Task: estimate the PBEsol+DMFT result for ScTiTa2O8 (space group P2).
Answer: largest lasting magnetic moment of any d shell in the paramagnetic regime 0.933 μ_B and max. instantaneous d moment 1.323 μ_B

Q: What does PBEsol+DMFT give for orthorhombic Mo2As2P (space group Amm2)?
A: The largest lasting magnetic moment of any d shell in the paramagnetic regime is 0.079 μ_B, the max. instantaneous d moment is 1.740 μ_B and the m*/m_band is 1.086.

Q: What does PBEsol+DMFT give for hexagonal FeSi2 (space group P6/mmm)?
A: The largest lasting magnetic moment of any d shell in the paramagnetic regime is 1.706 μ_B, the max. instantaneous d moment is 2.264 μ_B and the m*/m_band is 4.358.

Task: estimate the PBEsol+DMFT result for tetragonal Ti4IrCo (space group P4/mmm) (shear strain of +3.6% between the [100] and [001] directions).
Answer: largest lasting magnetic moment of any d shell in the paramagnetic regime 0.249 μ_B, max. instantaneous d moment 1.647 μ_B and m*/m_band 1.266